Simulation summary

Task: estimate the RPBE + transition-state theory with a kT/h prefactor result for a •Si≡O_3 centre near the Si(001)/SiO2 interface (model 2) (2.6 Å into the amorphous SiO2 from interface 1, total charge 0, reaction: Si• + H2S → Si-SH + H) (remark: one path at one site in one model; the bonds that change differ from those named; the released atom ends up bonded, not free; not checked against measurements).
Answer: log10(k_rev/s⁻¹) with zero-point energy correction at 125 °C -1.4 and log10(k_rev/s⁻¹) with zero-point energy correction at 400 °C 4.7